crystal & symmetry & functional & interband ε2 (3 eV) & interband ε2 (5 eV) \\
\hline
Sc2Rh & I4/mcm & r2SCAN meta-GGA & 13 & 7.9 \\
Mg6In2N & P4/mmm & r2SCAN meta-GGA & 13 & 2.5 \\
rhombohedral Ba2Pt6BP & R-3m, #166 & r2SCAN meta-GGA & 13 & 6.0 \\
cubic NbWZn4 & F-43m, #216 & r2SCAN meta-GGA & 23 & 7.6 \\